Simulation summary

When cubic zinc-blende GaN with 4.17% of the cations substituted by Be and 4.17% by Hf (zero pressure, one Ga44Be2Hf2N48 SQS) is calculated with LDA (remark: the same calculation in HSE06 missed its lab check), the theoretical bandgap (counting any defect levels) is 1.97 eV.
When HBr on unpassivated, bare Re(0001) (molecular adsorbate, areal density 0.95 nm⁻²) is calculated with r²SCAN+rVV10 (remark: at best metastable, as a reacted form is lower in r2SCAN+rVV10), the shortest interfacial Br-Re bond, adsorbate Br to substrate Re is 2.76 Å and the largest change in bromine-hydrogen bond length on adsorption is 0.020 Å.
When RuCl2(CO)3 adsorbed on B-precovered Ru(0001) with 23.6 B atoms per nm² (lateral cell area: 1.02 nm²) is calculated with r²SCAN+rVV10//rev-vdW-DF2 (remark: the same calculation in rev-vdW-DF2 missed its lab check on clean surfaces; the surface itself rearranges; the layer has a lower arrangement that the search missed; the search may have missed a lower arrangement of the layer), the adsorption energy (negative values indicate binding) is -2.72 eV.
When an isolated [0001] nanowire with a diameter of 1.06 nm, made of trigonal Ni2Al3 (space group P-3m1, no. 164) (modeled as a periodic Al19Ni13 cell of 32 atoms) is calculated with r2SCAN (remark: not checked against measurements), the per-atom excess energy E_exc vs. bulk (0 K, extra atoms vs. Ni metal) is 0.636 eV atom⁻¹ and the excess energy per unit nominal surface area at 0 K with metallic nickel as the reference for surplus atoms is 2.01 J m-2.